| crystal | space group | system | method | remark | result |
|---|---|---|---|---|---|
| Fr3CsPt2H4 | Amm2 | - | r²SCAN | - | mean electronic relative permittivity 4.717; long-wavelength refractive index (mean over directions) 2.172 |
| 4H-silver | P63/mmc | -2.4% uniaxial strain along [11-20] | HSE | doubtful | energy relative to the unstrained cell 2.200 meV/atom |
| La3Au3SbAs2H3 | R3 | - | GGA-PBEsol | - | volume 19 Å³ per atom |
| ordered Si0.5Ge0.125Sn0.375 | P2 | +2.4% uniaxial strain along [001], other dimensions held | r2SCAN+SOC | - | density of states within about 0.2 eV of the Fermi level 0.017 states/eV per atom; energy relative to the unstrained cell 4.908 meV/atom; uniaxial stress, positive in tension 2.573 GPa |
| AgAuCdGeTe4 | I-4 | - | r²SCAN | - | formation energy -0.2 eV per atom |
| Cu2AgNi3O6 | C2/m | - | GGA-PBEsol | - | net magnetic moment 0.2 μB per atom |
| ordered Ba2Sn0.5Si0.5O4 | Pm | - | MACE-MPA-0 (machine-learned potential) | - | lowest optical phonon at the zone centre (negative if imaginary) -31.50 cm⁻¹ |
| Sc2RhNi | P4/mmm | - | r2SCAN+rVV10 | - | density of states within about 0.2 eV of the Fermi level 0.484 states/eV per atom; mean Fermi velocity 5.170 10⁵ m/s |
| La2PtCu | Amm2 | -2.4% biaxial strain in the (100) plane | r²SCAN | without LO-TO splitting | highest zone-center phonon frequency 138 cm⁻¹ |
| CuGaGe | F-43m | - | r²SCAN | - | volume 16 Å³ per atom |
| CuNiO2 | C2/m | +1% biaxial strain in the (001) plane, other dimensions held | GGA-PBEsol | without LO-TO splitting | highest zone-center phonon frequency 428 cm⁻¹ |
| Hg5SeTe4 | Imm2 | - | r²SCAN | without LO-TO splitting | highest zone-center phonon frequency 157 cm⁻¹ |
| HfZrNiSi3 | Amm2 | - | r²SCAN | - | density of states within about 0.2 eV of the Fermi level 0.592 states/eV per atom |
| GeSi5C6 | P3m1 | - | ωB97X | - | calculated band gap 7.6 eV |
| Cu2AgAu | P2/m | on the lattice of Pd2AgAu | SevenNet-0 (machine-learned potential) | without LO-TO splitting | highest zone-center phonon frequency 155 cm⁻¹ |
| Na3CuCl4 | I-42m | - | GGA-PBEsol | - | shear modulus (Hill average) 3.62 GPa; Young's modulus (Hill average) 10.31 GPa; elastic constant C11 27.36 GPa; elastic constant C12 22.41 GPa; elastic constant C13 22.30 GPa |
| In2NAs | P-4m2 | -2.4% biaxial strain in the (001) plane | LDA | - | volume 20 Å³ per atom |
| SrSiAsP | I212121 | - | PET-OMat-S (machine-learned potential) | - | bulk modulus 49 GPa |
| RbSrRhF6 | P312 | - | PET-MAD-S 1.6 (machine-learned potential) | - | volume 17 Å³ per atom |
| ordered In0.5Al0.5S | P-1 | - | LDA | doubtful: it includes the strain energy of another functional's geometry | formation energy -0.9 eV per atom |
| YSc5WO12 | P1 | - | r²SCAN | - | lowest optical phonon at the zone centre (negative if imaginary) 126.1 cm⁻¹; mean electronic relative permittivity 4.697; long-wavelength refractive index (mean over directions) 2.167 |
| Ti4TaCo3 | P4/mmm | - | rMS-RPBEl | - | density of states within about 0.2 eV of the Fermi level 1.008 states/eV per atom |
| TaV4W | F-43m | - | GGA-PBEsol | - | volume 14 Å³ per atom |
| Au6InSn | P-6m2 | - | LDA | - | density of states within about 0.2 eV of the Fermi level 0.336 states/eV per atom |